First-principles data

- Mg1 Rh1 Ru1 Zr1 (F$\bar{4}$3m, no. 216): r2SCAN d$_{NN}$(Mg–Rh) 2.75 Å, d$_{NN}$(Mg–Ru) 2.75 Å, d$_{NN}$(Zr–Ru) 2.75 Å
- As5 Ba2 Cu6 (I4/mmm, no. 139): r2SCAN d$_{NN}$(Cu–As) 2.41 Å, d$_{NN}$(Ba–As) 3.41 Å
- S3 Tl3 Yb1 (P2$_{1}$/m, no. 11): r²SCAN+rVV10 d$_{NN}$(Yb–S) 2.70 Å, d$_{NN}$(Tl–S) 2.89 Å
- antifluorite dipotassium polonide: r²SCAN+rVV10 d$_{NN}$(K–Po) 3.59 Å
- Ga6 Mg2 Y1 (P6/mmm, no. 191): r2SCAN closest Ga–Ga contact distance 2.48 Å, d$_{NN}$(Mg–Ga) 3.04 Å, d$_{NN}$(Y–Ga) 3.08 Å
- Cs3 Se6 Th2 Y1 (C2/m, no. 12): r²SCAN+rVV10 d$_{NN}$(Y–Se) 2.91 Å, d$_{NN}$(Th–Se) 2.96 Å, d$_{NN}$(Cs–Se) 3.54 Å
- Li2PbSnBr6 (R3): r²SCAN+rVV10 d$_{NN}$(Li–Br) 2.63 Å, d$_{NN}$(Sn–Br) 2.88 Å, d$_{NN}$(Pb–Br) 2.97 Å
- C3 Ga3 Ta4 W2 (C2/c, no. 15): r2SCAN d$_{NN}$(W–C) 2.13 Å, d$_{NN}$(Ta–C) 2.16 Å, d$_{NN}$(W–Ga) 2.74 Å
- Br6 Np2 Tl1 (C2/m, no. 12): r²SCAN+rVV10 d$_{NN}$(Np–Br) 2.91 Å, d$_{NN}$(Tl–Br) 3.24 Å
- C$_{10}$H$_{5}$Cl$_{2}$NO$_{2}$ (P$\bar{1}$, no. 2): r²SCAN+rVV10 d$_{NN}$(H–O) 1.04 Å, d$_{NN}$(C–H) 1.08 Å, d$_{NN}$(C–O) 1.22 Å, d$_{NN}$(C–N) 1.32 Å, closest C–C contact distance 1.37 Å, d$_{NN}$(C–Cl) 1.72 Å
- Ti2Mn2Rh2GaAl (P-4m2): r2SCAN d$_{NN}$(Mn–Ga) 2.64 Å, d$_{NN}$(Rh–Al) 2.64 Å, d$_{NN}$(Ti–Mn) 2.64 Å, d$_{NN}$(Ti–Rh) 2.64 Å
- HfZrIr4Zn2 (P4/mmm): r2SCAN d$_{NN}$(Hf–Ir) 2.72 Å, d$_{NN}$(Ir–Zn) 2.72 Å, d$_{NN}$(Zr–Ir) 2.73 Å
- Ag2 Pd3 Y1 (Cmmm, no. 65): r2SCAN d$_{NN}$(Pd–Ag) 2.82 Å, d$_{NN}$(Y–Pd) 2.87 Å
- Al16 Co7 Sc6 (Fm$\bar{3}$m, no. 225): r2SCAN d$_{NN}$(Co–Al) 2.45 Å, d$_{NN}$(Sc–Al) 2.87 Å
- Ag1 Ba1 F6 Rh1 (P312, no. 149): r2SCAN d$_{NN}$(Rh–F) 1.99 Å, d$_{NN}$(Ag–F) 2.42 Å, d$_{NN}$(Ba–F) 2.61 Å
- Au2 In3 Y3 (P$\bar{6}$2m, no. 189): r2SCAN d$_{NN}$(Y–Au) 2.99 Å, d$_{NN}$(Au–In) 3.05 Å
- Ga3 U1 (Pm$\bar{3}$m, no. 221): r2SCAN d$_{NN}$(U–Ga) 3.01 Å
- P5 Sc4 Zr1 (Immm, no. 71): r2SCAN d$_{NN}$(Sc–P) 2.64 Å, d$_{NN}$(Zr–P) 2.65 Å
- Sc2B3C (Pmm2): r2SCAN d$_{NN}$(B–C) 1.70 Å, closest B–B contact distance 1.76 Å, d$_{NN}$(Sc–B) 2.47 Å
- Ga1 Sb2 Zr5 (I4/mcm, no. 140): r2SCAN closest Ga–Ga contact distance 2.77 Å, closest Zr–Zr contact distance 2.77 Å, d$_{NN}$(Zr–Ga) 2.87 Å, d$_{NN}$(Zr–Sb) 2.92 Å
- BaEu2F8 (C2/m): r2SCAN d$_{NN}$(Eu–F) 2.29 Å, d$_{NN}$(Ba–F) 2.72 Å
- Cl8 K1 Sn2 V1 (P$\bar{1}$, no. 2): r²SCAN+U+rVV10 d$_{NN}$(V–Cl) 2.35 Å, d$_{NN}$(Sn–Cl) 2.61 Å, d$_{NN}$(K–Cl) 3.07 Å
- Co2 Se6 Ta9 (P$\bar{6}$2m, no. 189): r2SCAN d$_{NN}$(Co–Ta) 2.47 Å, d$_{NN}$(Ta–Se) 2.54 Å
- iron dibromide (Ibam, no. 72): r²SCAN+U+rVV10 d$_{NN}$(Fe–Br) 2.48 Å